Calculated properties

Compound  System  Theory  Remark  Result
SiHBr2 on a ScSi(010) surface terminated by both Sc and Si atoms (indexed with c < a < b)  -  rev-vdW-DF2  the program warned about an electronic state; an adsorbate has partly split; some starts fell apart, so it may be short-lived  adsorbate net charge from Bader charge analysis -1.19 e; ΔWF on adsorption, 1.16 nm² per adsorbate 1.24 eV; highest harmonic vibrational frequency of the adsorbate 1663 cm-1
bare α-quartz SiO2(0001), closed by siloxane bridges  etch step (*O)4Si + HF(g) + HF(g) → (*O)3SiF + *OH + HF(g) (HF breaking the Si-O back bond, with a second HF as the proton's relay), 1.44 nm² surface cell  HSE06-D3(BJ)//r2SCAN+rVV10  not checked against measurements  energy of co-adsorption of both molecules prior to reaction (exothermic negative) -0.60 eV; reaction energy from separated reactants to separated products -0.97 eV; adsorbed product complex energy with respect to the isolated reactants -0.58 eV
gas-phase dissociation TaCl4(OtBu)⁺ → TaCl4 + OtBu⁺ (rearranged)  -  ωB97M-V//ωB97X-D3(BJ)  not checked against measurements  D(0 K) 0.46 eV
clean (0001) surface of ruthenium  H2O adsorbed on a full inhibitor layer of trimethoxy(propyl)silane (bound by Si(nPr)(OMe)3 → SiC6H15O3* + ½ H2; 1.9 per nm²), 10 Pa gas pressure, 1.57 nm² cell  transition-state theory on rev-vdW-DF2//r2SCAN+rVV10  r2SCAN+rVV10 missed its lab check on layers' densities and losses  log10 of the equilibrium fractional coverage by the intact molecule at 250 °C, ignoring reactions -10.5